With MACE-MPA-0 (machine-learned potential), we obtain for a (001)-oriented surface of strontium tellurate (space group P2/c) (10.6 Å film) a surface energy γ of 0.70 J m-2.

With r²SCAN+SOC, we obtain for a (10-10)-oriented surface of Ti-In compound Ti$_{5}$In (space group P-62m) (17.5 Å film) (remark: doubtful: it includes the strain energy of another functional's geometry) a surface energy γ of 2.23 J m-2.